Simulation summary

We ran r2SCAN ΔSCF on r2SCAN+rVV10 geometries on a surface In atom (bonded to 5 O, and to F of the adsorbate; 0.9 Å below the adsorbate-free surface's top heavy atom) beside reacted WF6 (split into F5W (on In and O) and F (on In)) on uncovered (111) face of In$_{2}$O$_{3}$ in its bixbyite form (coverage 0.56 per nm²) (remark: its lab check passed, but had no case like this; its calibration, in a metal, may not carry over; other products may be lower) and found that its E$_{B}$(In 3d5/2) (adsorbate-free surface E$_{vac}$ = 0, calibrated to one experimental line) is 449.27 eV.